[r²SCAN+rVV10] Nb(110) with its terrace covered by 0.8 Br per nm², etch step *NbBr2 + *Br → NbBr3(g) (the Nb is an adatom, and takes Br from the terrace), surface unit cell of 1.23 nm²: Nb-Br distance at the transition state (a bond that the reaction forms) = 3.07 Å, lower bound on the transition state's imaginary frequency = 53 cm-1